Calculated properties

HSE06 gives monoclinic Ba2SbO2SBr (space group P2_1/m, no. 11) a theoretical band-gap energy of 3.6 eV.
r2SCAN+rVV10 shifted to the HSE06 gap gives C14H32CaN10O16 (space group P-1) a refractive index n (λ → ∞) of 1.67, an electronic contribution to the dielectric constant of 2.80, a refractive index at a wavelength of 589 nm of 1.72, a birefringence in the long-wavelength limit of 0.346, a 589 nm birefringence of 0.415 and an Abbe number (νd) of 20.
HSE06 predicts that cotunnite (PbCl2) has a theoretical band-gap energy of 4.0 eV. Experimentally, it has a band gap of 4.86 eV (orthorhombic, 5 K, from n=1 and n=2 excitons, assumed hydrogenic, exciton series).
r2SCAN predicts that tetragonal intermetallic MgSn2 (space group I4_1/amd, no. 141) has a theoretical band gap including spin-orbit coupling of 0.00 eV.
r2SCAN + SOC gives monoclinic C13H19NO2 (space group Cc, no. 9) a r2SCAN Eg w/ SOC of 4.05 eV.
r2SCAN shifted to the HSE06 gap + SOC gives Sr2PoO4 (space group Pbam) a refractive index along the a axis at 589 nm of 2.33, a refractive index at 589 nm for light polarized along b of 2.36 and a c-axis refractive index at 589 nm of 2.45.
r2SCAN predicts that trigonal Al2Fr2Sb2O7 (space group P-3m1, no. 164) has an average Fr Bader charge of 0.88 e, an average Al Bader charge of 2.57 e, an average Sb Bader charge of 1.86 e and an average O Bader charge of -1.51 e.
r2SCAN+rVV10 predicts that monoclinic Na3Ti2VTe6 (sodium titanium vanadium telluride) (space group C2/m, no. 12) has a site-projected magnetic moment of Ti of 0.68 μ_B and a site-projected magnetic moment of V of 2.44 μ_B.
r2SCAN predicts that cubic intermetallic Tb4PdGa12 (space group Im-3m, no. 229) has a volume-normalised absorption cross-section of a small spherical particle in water over 400–700 nm of 11 μm²/μm³ and a volume-normalised absorption cross-section of a small spherical particle in water over 700–1350 nm of 3.6 μm²/μm³.
r2SCAN gives tetragonal intermetallic SrCa4Zn (space group P4/mmm, no. 123) an atomic volume of 38 Å³ per atom.
HSE06 predicts that hexagonal ScP (scandium phosphide) (space group P6_3/mmc, no. 194) has a theoretical band-gap energy of 0.0 eV. Measurements on ScP (Fm-3m) find a band gap of 1.1 eV (p to d gap).
r2SCAN+U gives tetragonal Ba2NdCu3O6 (barium neodymium copper oxide) (space group P4/mmm, no. 123) an atomic volume of 15 Å³ per atom.
r2SCAN gives tetragonal Y4MgSe5 (yttrium magnesium selenide) (space group I4/m, no. 87) an average Bader volume per Y atom of 16.3 Å3, an average Bader volume per Mg atom of 6.2 Å3 and an average Bader volume per Se atom of 32.4 Å3.
HSE06 gives triclinic Cu3CoF8 (copper cobalt fluoride) (space group P1, no. 1) a theoretical minimum direct energy gap of 2.89 eV.
r2SCAN predicts that monoclinic Tl2SrMgF6 (thallium strontium magnesium fluoride) (space group C2/m, no. 12) has an energy offset between the first and second valence bands of 0.01 eV.
r2SCAN predicts that cubic Cu2P (copper phosphide) (space group Fm-3m, no. 225) (remark: metallic, and in good metals electrons carry most of the heat) has an electronic contribution to the thermal conductivity at 300 K (Wiedemann–Franz law) of 99 W/(m·K), a B/G ratio of 2.62, a longitudinal speed of sound of 5.54 km/s, a transverse sound velocity of 2.79 km/s, a vm of 3.12 km/s, a TD of 391 K and a minimum lattice thermal conductivity κ_min of 1.1 W/(m·K).
r2SCAN+rVV10 predicts that Rb2K2ZnSb2 (space group R-3m) has an energy above the convex hull of 21 meV atom⁻¹, a cohesive energy of 2.08 eV atom⁻¹, a theoretical density of 3.02 g/cm^3 and a ΔEf with SOC of -0.537 eV atom⁻¹.
r2SCAN predicts that Sc2HfPd5 (space group Pbam) has a L* of 76, an a* (CIELAB colour) of -3, a yellowness (b*) of 9 and a chroma in the CIE L*a*b* colour space of 10.
r2SCAN gives tetragonal intermetallic WMnNi2 (space group I4/mmm, no. 139) a modulus of elasticity in shear of 105 GPa, a Young's modulus of elasticity of 272 GPa, a Poisson's ratio of 0.29, a theoretical density of 12.2 g/cm^3, a bulk modulus under hydrostatic loading of 219 GPa and a universal anisotropic index of 1.6.
r2SCAN predicts that orthorhombic intermetallic V2WIr5 (space group Pbam, no. 55) has an average Bader volume per V atom of 8.7 Å3, an average Bader volume per W atom of 13.5 Å3 and an average Bader volume per Ir atom of 16.3 Å3.
r2SCAN predicts that monoclinic LiGeSbO5 (space group C2/c, no. 15) has a theoretical minimum direct energy gap of 3.27 eV and a theoretical band gap including spin-orbit coupling of 3.27 eV.
HSE06 gives orthorhombic (NH4)2CO3·H2O (space group Pnma, no. 62) a theoretical band-gap energy of 6.1 eV.
r2SCAN+U gives monoclinic Ba3Pu4O12 (barium plutonium oxide) (space group C2/m, no. 12) a closest Pu–O contact distance of 2.12 Å and a closest Ba–O contact distance of 2.82 Å.
r2SCAN+rVV10 predicts that C6H4Cl2 (space group P21/c) has a bulk modulus K of 11 GPa.
r2SCAN+U predicts that cubic AcFeO3 (actinium iron oxide) (space group Pm-3m, no. 221) has a density of states effective mass for electrons of 15 m₀, a CB effective density of states at 300 K of 1.5e+21 cm^-3, an energy distance to the next-lowest conduction band with the same spin orientation of 0.00 eV, a hole eff. mass of 0.84 m₀, a hole density-of-states effective mass of 8.2 m₀ and a 300 K effective density of valence-band states NV of 5.9e+20 cm^-3.
r2SCAN predicts that monoclinic intermetallic Mg4AgIn7 (space group C2/m, no. 12) has a reflectivity (450 nm) of 88 %, a reflectivity (550 nm) of 87 %, a reflectivity (633 nm) of 86 % and a reflectivity (650 nm) of 85 %.
r2SCAN+rVV10 predicts that Y2Ag2Te3Se (space group Cm) has a Te 5p-band center vs. VBM (occupied states) of -2.68 eV, a per-atom electron population of the occupied Se(4p) states of 4.8 and a Se 4p-band center vs. VBM (occupied states) of -3.14 eV.
r2SCAN+rVV10 predicts that tetragonal KIn4I5 (potassium indium iodide) (space group I4/m, no. 87) has an energy above the convex hull of 53 meV atom⁻¹, a cohesive energy of 2.58 eV atom⁻¹, a theoretical density of 4.55 g/cm^3 and a ΔEf with SOC of -0.687 eV atom⁻¹.
r2SCAN+rVV10 shifted to the HSE06 gap gives monoclinic Tl3TbBi2Se6 (thallium terbium bismuth selenide) (space group C2/m, no. 12) a refractive index at 589 nm for light polarized along b of 4.48, a principal refractive index at 589 nm (axis close to the bc-plane normal) of 4.50 and a refractive index n for 589 nm light polarised at 3° to the c axis of 4.70.
r2SCAN gives orthorhombic intermetallic Mg3InGa4 (space group Pmma, no. 51) a partial DOS of In 5s states at EF per eV and In atom of 0.20, a partial DOS of In 5p states at EF per eV and In atom of 0.19, a partial DOS of Ga 4s states at EF per eV and Ga atom of 0.11 and a partial DOS of Ga 4p states at EF per eV and Ga atom of 0.42.
r2SCAN predicts that hexagonal intermetallic LaPtIn (space group P-62m, no. 189) has an electric field gradient Vzz at La of -4.26 ×10²¹ V/m², a η of the EFG at La of 0.81, an unsigned quadrupole coupling constant (QCC) of La of 21.2 MHz, a highest zero-field quadrupole resonance frequency of the La nuclei of 4.23 MHz, an electric field gradient Vzz at In of -1.44 ×10²¹ V/m² and a η of the EFG at In of 0.28.
HSE06 gives YAuOTe (space group P4/nmm) a theoretical minimum direct energy gap of 1.47 eV, a theoretical band gap including spin-orbit coupling of 1.21 eV and a theoretical minimum vertical band gap in the presence of SOC of 1.26 eV.